Computed values

a-Al$_3$O$_3$N, reaction Al-O + H2O → Al-OH + H-O of one molecule with one Al-O bond, at one 1.77 Å bond picked for a low product, with the attacked Al bonded to 3 O and 1 N, and the leaving O to 3 Al at angles of 92° and 134° to the bond, in the product; r²SCAN+rVV10 (remark: a learned potential made the glass; other bonds change too; the molecule splits at another bond first); Bader atomic charge Q of the attacked aluminum centre 2.46 e; Bader charge of the leaving oxygen -1.53 e; atoms-in-molecules (AIM) net charge of the molecule's oxygen -1.53 e; net Bader charge on the transferring H 0.64 e